TiFe/AlN(000-1); r²SCAN with HSE06 band edges (remark: this method failed its lab check); electron injection barrier 2.39 eV; hole injection barrier 3.22 eV
TiSi2/4H-SiC(0001); r²SCAN with HSE06 band edges (remark: this method failed its lab check); electron injection barrier 1.32 eV; hole injection barrier 1.82 eV
YSe(100)/Sr3V2O8(0001) contact; r²SCAN+rVV10 with HSE06 band edges (remark: this method failed a lab check: a barrier's change between two metals on one substrate); electron injection barrier 0.47 eV; hole injection barrier 4.76 eV
interface between Hf0.8Si0.2O1.45N0.36 and SiGe; r²SCAN with hybrid band edges (remark: a learned potential made the glass; this method failed its lab check); ΔEc (Hf0.8Si0.2O1.45N0.36 relative to SiGe) 2.209 eV; ΔEv (SiGe relative to Hf0.8Si0.2O1.45N0.36) 2.201 eV
Co2FeSi(100)/Cu2HgGeS4(001) contact; r²SCAN+rVV10 with HSE06 band edges (remark: this method failed a lab check: a barrier's change between two metals on one substrate); electron injection barrier -0.10 eV; hole injection barrier 1.18 eV
Hf2Ge(211)/AlNbO4(001) contact; r²SCAN+rVV10 with HSE06 band edges (remark: this method failed a lab check: a barrier's change between two metals on one substrate); electron injection barrier 0.43 eV; hole injection barrier 4.69 eV
TaC(100)/cubic ZrO2(111) contact; r²SCAN+rVV10 with HSE06 band edges (remark: this method failed a lab check: a barrier's change between two metals on one substrate); electron injection barrier 1.09 eV; hole injection barrier 3.91 eV
Rh(111)/rock salt-type LiF(001) stack; r²SCAN+rVV10 with HSE06 band edges; electron injection barrier 6.86 eV
V2Ga5/AlGaN2(0001); r²SCAN with HSE06 band edges (remark: this method failed its lab check); electron injection barrier 2.24 eV; hole injection barrier 1.95 eV
TaSb2(10-1)/Rb2S(111) contact; r²SCAN+rVV10 with HSE06 band edges (remark: this method failed a lab check: a barrier's change between two metals on one substrate); electron injection barrier 1.85 eV; hole injection barrier 1.11 eV
VP on SiGe(110); r²SCAN with HSE06 band edges (remark: this method failed its lab check); electron injection barrier 0.67 eV; hole injection barrier 0.37 eV
FeAl/InAlAs2(110); r²SCAN with HSE06 band edges (remark: this method failed a lab check: a barrier's change between two contacts on one III–V crystal; this method failed a lab check: a barrier's change between two nitrides or other such compounds on Si or Ge); electron injection barrier 0.31 eV; hole injection barrier 1.05 eV
amorphous Tm0.9Nb0.1O1.6 on Ge; r²SCAN with hybrid band edges (remark: a learned potential made the glass; this method failed its lab check; 4f levels left out); ΔEc (Tm0.9Nb0.1O1.6 relative to Ge) 2.517 eV; ΔEv (Ge relative to Tm0.9Nb0.1O1.6) 2.496 eV
PtZn/SiGe(001); r²SCAN with HSE06 band edges (remark: this method failed its lab check); electron injection barrier 0.78 eV; hole injection barrier 0.25 eV
Mo2B on InAlP2(001); r²SCAN with HSE06 band edges (remark: this method failed its lab check); electron injection barrier 0.95 eV; hole injection barrier 1.28 eV
YGa2/Ge(110); r²SCAN with HSE06 band edges (remark: this method failed its lab check); electron injection barrier 0.46 eV; hole injection barrier 0.19 eV